Q: What does DFT (LDA) give for the (11-20) surface of MgCd3SeTe3 in P3m1 (9.0 Å film)?
A: The EA is 3.98 eV.

Q: What does AM05 give for a Bi atom occupying a Sn lattice site (Bi_Sn) (next to 3 Ni and 3 Pd) in trigonal PdAuNiSn2 in P3m1 (1 out of 12)?
A: The density of states within about 0.4 eV of the Fermi energy is 0.389 states/eV per atom.

Task: estimate the mBEEF result for a neutral N vacancy (next to 2 Sc and 4 Y) in Y2Sc3InN6 in P2/m (24-atom cell).
Answer: calculated largest energy gap near the Fermi level 0.714 eV and calculated energy separation between the highest filled and lowest empty states 0.000 eV

Q: What does DFT-PBEsol give for an Au atom occupying a Pd lattice site (Au_Pd) in 1T-palladium ditelluride (1 out of 9)?
A: The substitutional energy is 0.86 eV.

Q: What does PBEsol+D3(BJ) give for the (10-10) surface of Cs3F2Cl in P-3m1 (7.6 Å film)?
A: The EA is 0.71 eV.

Q: What does DFT-PBEsol give for tetragonal V4FeS4 in I4/m?
A: The atomic volume is 13.4 A^3/atom.

Q: What does DFT (LDA) give for the (100) surface of Ti4Co in I4/m (3.5 Å film)?
A: The E_vac − E_F is 3.54 eV.

Q: What does DFT-r2SCAN give for Y3Se2 in R-3c?
A: The unit cell dimension a is 6.917 Å, the lattice constant c is 19.79 Å, the mass density is 5.161 g/cm³, the average nearest-neighbor distance is 2.801 Å and the shortest nearest-neighbor distance is 2.801 Å.

Q: What does DFT-r2SCAN give for a neutral Y vacancy in Mg8YZn4 in C2/m (52-atom cell, from the pure elements)?
A: The ΔE_f is 2.31 eV.

Q: What does AM05 give for a Mn atom occupying an Al lattice site (Mn_Al) (next to 6 Al and 6 Co) in hexagonal Co2Al5 in P6_3/mmc (1 out of 20)?
A: The density of states within about 0.4 eV of the Fermi energy is 0.357 states/eV per atom, the spin polarization ratio near the Fermi energy is 3.30 %, the total spin magnetic moment of the cell is 3.232 μB and the maximum local spin moment is 2.523 μB.

Task: estimate the DFT (LDA) result for CaRhZn2 in Cmcm.
Answer: ΔH_f -0.39 eV per atom

Q: What does PET-MAD-S 1.6 (machine-learned potential) give for cubic ordered ZrRhSb0.25As0.75 in P-43m?
A: The bulk modulus B is 147 GPa.